CHC(CF3)O + O → CC(CF3)O + OH reaction with all species adsorbed on Rh(100) | RPBE//rev-vdW-DF2 (remark: not checked against measurements) | ΔrE for separately adsorbed species: -0.01 eV
CCHCHC(ads) → 2 CHC(ads) on Ir(100) | RPBE//rev-vdW-DF2 (remark: not checked against measurements) | ΔrE for separately adsorbed species: -0.27 eV